DFT results

1. the reactant complex of the gas-phase protolysis MoO2I2 + CH3OH → MoO2(CH3O)I + HI, singlet: ωB97X-D3(BJ) r_H–I (bond formed during the reaction) 2.75 Å, Mayer bond order of the new H–I bond made by the reaction 0.03
2. the reactant complex of the gas-phase protolysis MoO2I2 + HCOOH → MoO2(HCOO)I + HI, singlet: ωB97X-D3(BJ) r_H–I (bond formed during the reaction) 4.28 Å, Mayer bond order of the new H–I bond made by the reaction 0.00
3. the reactant complex of the gas-phase protolysis TiI4 + CH3CH(CH3)OH → Ti(CH3CH(CH3)O)I3 + HI, singlet: ωB97X-D3(BJ) r_H–I (bond formed during the reaction) 2.68 Å, Mayer bond order of the new H–I bond made by the reaction 0.04